{"formula": "N₂H₄ on TiN(111) with the next N layer replaced by a full layer of O", "case": "non-dissociative adsorption, θ = 1.08 nm⁻²", "xc": "RPBE", "remark": "the slab relaxes otherwise than in r2SCAN+rVV10; an idealized termination", "shortest bond from adsorbate N to surface Ti [Å]": 2.19}